First-principles data

According to Boltzmann equation in PET-OMat, on a structure that the potential relaxed and DFT didn't, CuBa2TeO6 (space group No. 2) (temperature: 300) has a coherence fraction κC/κL at 300 K (MLIP, BTE) of 34.19 %, a proportion of heat-carrying phonon scattering due to 4-phonon interactions at 300 K (Peierls-Boltzmann equation, machine-learning force field) of 20.0 %, a phonon mean free path at which the normalized cumulative κL reaches 0.5 (BTE with an MLFF, T = 300 K) of 6.1 nm, a κ_lat (a axis, 300 K, MLIP-BTE) of 0.87 W m⁻¹ K⁻¹, a lattice thermal conductivity along the b axis at 300 K from the Boltzmann transport equation with a machine-learning potential of 0.96 W m⁻¹ K⁻¹ and a lattice thermal conductivity along the c axis at 300 K (BTE, MLIP) of 1.04 W m⁻¹ K⁻¹. At the r2SCAN+rVV10 level, Er5Hg2Te2 (space group Cmce) (remark: 4f moments left out) shows a net magnetization of 0.10 μ_B/atom. According to Meep, on r2SCAN with the gap of HSE06, NbTa3Tl2O11 (space group No. 20) has an efficiency of one zone of a flat lens at a wavelength of 532 nm of 69 %. According to r2SCAN+U, MoK3O4 (space group No. 11) has a calculated smallest direct gap of 1.72 eV and a calculated Eg (with SOC) of 1.27 eV. At the Boltzmann equation in PET-MAD, on a structure that the potential relaxed and DFT didn't level, Cu6ThO8 (space group Fm-3m) (temperature: 300, grain: 50) shows an average κL at 300 K (MLIP, BTE) of 9.76 W m⁻¹ K⁻¹, a maximum directional lattice thermal conductivity κ_lat at T = 300 K (BTE with MLIP force constants) of 9.76 W m⁻¹ K⁻¹, a MLIP-BTE phonon thermal conductivity at 300 K, minimised over all directions of 9.76 W m⁻¹ K⁻¹, a κph anisotropy ratio (max/min, 300 K, MLFF + BTE) of 1.00, a κL,avg (300 K, isotopically pure, BTE, MLIP) of 9.86 W m⁻¹ K⁻¹ and a mean ratio of phonon linewidth to phonon frequency at 300 K from the Boltzmann equation with MLIP force constants of 1.77 %. According to r2SCAN, In2SrSe2S2 (space group No. 22) has an ε_elec from r2SCAN of 5.65. According to r2SCAN+rVV10, Sb3AsS6 (space group No. 26) has a compression modulus of 28 GPa. According to r2SCAN+rVV10, from the optical spectrum, WC-type MoN (space group P-6m2) has a Drude plasma frequency of 7.85 eV. At the HSE06 level, MgS2 (space group No. 205) shows a calculated band-gap energy of 3.53 eV. At the r2SCAN+rVV10 level, the Zn2Ca4Te3(01-11) surface (space group No. 164) shows a γ_surf of 0.71 J/m^2. According to r2SCAN+rVV10, Pb2PoTe (space group No. 166) has an elastic shear modulus of 26 GPa and a Young's modulus E of 65 GPa. According to r2SCAN+rVV10, SbICl2 (space group Pnma) has an absolute ratio of negative- to positive-Grüneisen mode contributions to thermal expansion at 300 K, calculated with r²SCAN of 3 %. According to G0W0@r2SCAN, NiFe3 (space group No. 225) (start: r²SCAN) has a G0W0 electron lifetime at 2 eV of 3.6 fs, a G0W0 electron inelastic mean free path at 2 eV of 0.9 nm, a quasihole lifetime at 2 eV from one-shot GW of 8.8 fs, a hole IMFP at 2 eV (G0W0) of 1.6 nm, a G0W0 electron inelastic mean free path at 5 eV of 1.0 nm and a G₀W₀ majority-to-minority electron IMFP ratio λ↑/λ↓ at 2 eV of 45.8. According to TASK, beta-GaS (space group P63/mmc) has a calculated TASK band gap indirectness (E_dir − Eg) of 0.49 eV. According to r2SCAN, the Sb4Si3O12(1 0 -1) surface (space group No. 5) (remark: may be polar) has a γ_surf of 0.77 J/m^2. According to r2SCAN, from the Fermi surface, Ag2LiSb (space group No. 194) has a mean plasma frequency of 2.42 eV. According to r2SCAN, Sr2Ge (space group No. 225) (temperature: 300) has a largest principal value of the r2SCAN BTE lattice thermal conductivity tensor at 300 K of 3.62 W m⁻¹ K⁻¹, a lattice contribution to the thermal conductivity at 300 K (directional average, single isotope per element, r2SCAN + BTE) of 3.65 W m⁻¹ K⁻¹, a 4-phonon to total scattering rate ratio for heat-carrying modes (phonon BTE, r2SCAN, 300 K) of 7.1 %, a phonon MFP at 50% of cumulative κL at 300 K from the Boltzmann transport equation with r2SCAN of 23.9 nm, a κL along a at 300 K (BTE, r2SCAN) of 3.62 W m⁻¹ K⁻¹ and a lattice contribution to the thermal conductivity along b at 300 K (Boltzmann transport, r2SCAN meta-GGA) of 3.62 W m⁻¹ K⁻¹. According to r2SCAN, the Pd6TiSc(1 1 0) surface (space group No. 225) has a γ_surf of 1.93 J/m^2. Experiment gives BaWO4 (tetragonal, I41/a) a density of 6.35 g/cm³. According to r2SCAN, BaWO4 (space group I41/amd) has a mass density of 5.53 g/cm^3, an E_compound − E_competing phases of 42 meV atom⁻¹ and an E_coh of 6.39 eV per atom. At the r2SCAN+rVV10 level, WSeS (space group No. 187) shows a mass density of 8.44 g/cm^3, an E_compound − E_competing phases of 13 meV atom⁻¹ and an E_coh of 5.48 eV per atom. According to Boltzmann equation in the hybrid HSE06, ScNi2YO7 (space group No. 74) (temperature: 300) has a direction-averaged lattice thermal conductivity κ_lat at 300 K from the HSE06 phonon BTE of 3.14 W m⁻¹ K⁻¹, a LTC in the most thermally resistive direction at 300 K from the phonon Boltzmann equation at the HSE06 level of 2.63 W m⁻¹ K⁻¹, a max-to-min anisotropy ratio of the phonon thermal conductivity at 300 K from HSE06 BTE calculations of 1.34, a mean relative phonon linewidth at 300 K (BTE, HSE06) of 5.42 % and a relative coherence contribution to the lattice thermal conductivity at 300 K (BTE, HSE06) of 22.90 %. According to r2SCAN+rVV10, Si3C2 (space group R3m) has an elastic shear modulus of 95 GPa and a Young's modulus E of 243 GPa. According to HSE06, Nb2TaB3O12 (space group No. 141) has a calculated band-gap energy of 4.47 eV. At the r2SCAN+U level, MnPdO4 (space group P21212) shows a largest local moment of 2.56 Bohr magnetons, a magnetization of 0.00 T and a magnetic energy difference ΔE = E_other − EFM (lowest-energy other order) of -16.5 meV per magnetic atom.